Simulation summary

Task: estimate the DFT-r2SCAN result for Ga substituting for Si (site 4 of 4) in Ni3IrSi4 in Pm (1 in 16) (remark: doubtful: it includes the strain energy of another functional's geometry).
Answer: energy of substitution 0.29 eV

Task: estimate the DFT-PBE result for CdZnSiS4 in Imma.
Answer: formation energy -0.50 eV atom⁻¹

Q: What does DFT (LDA) give for dhcp aluminum?
A: The density of electronic states g(E) within roughly 0.2 eV on either side of the Fermi level is 0.393 states/eV per atom and the average Fermi velocity is 12.89 10⁵ m/s.

Task: estimate the DFT-r2SCAN result for Ge substituting for Al (site 1 of 2) in ScInAl2S6 in R3 (1 in 8).
Answer: net magnetic moment of the simulation cell (spin only) 0.999 μB and highest spin moment of any atom 0.195 μB

Task: estimate the DFT-PBE result for Pd at the Pt position in Pt1 Sn4 in Ccce, No. 68 (16.7% Pd doping).
Answer: avg. dopant–NN distance (8 neighbors) 2.835 Å

Task: estimate the DFT (LDA) result for C at the N position (1-fold site) in a sheet of Bi1 Mo1 N3 (16.7% C doping) (remark: doubtful).
Answer: density of electronic states g(E) within roughly 0.4 eV on either side of the Fermi level 0.646 states/eV per atom

Q: What does DFT-PBEsol give for Sb at the Pt position in potassium tetrachloroplatinate(II) (K2PtCl4) in P4/mmm, No. 123 (1/4 substitution) (remark: doubtful)?
A: The calculated maximum gap around the Fermi energy is 0.949 eV.

Q: What does DFT-PBE give for Si3GeSn2 in Imm2 (remark: without LO-TO splitting)?
A: The highest optical phonon frequency at Γ is 411 cm-1.

Task: estimate the SevenNet-l3i5+D3(BJ) (machine-learned potential) result for a neutral vacancy on the Ga sublattice in Ga1 In1 N3 Sc1 in Imm2, No. 44 (30-atom supercell at -2.4% (001) epitaxial strain ({001} in tetragonal indexing), pure-element chemical potentials).
Answer: E_f 6.74 eV

Task: estimate the DFT-PBE result for the t-zirconium dioxide(100) surface (d_slab = 9.1 Å).
Answer: ionization potential (IP) 5.07 eV

Task: estimate the PET-OMat-S+D3(BJ) (machine-learned potential) result for a neutral vacancy on the S sublattice (site 4 of 4) in Hf1 S4 Zr1 in P-3m1, No. 164 (36-atom supercell, elemental reference states).
Answer: E_f 3.73 eV

Q: What does DFT-r2SCAN give for sinoite (disilicon dinitride oxide)?
A: The calculated direct gap E_g,dir is 5.631 eV.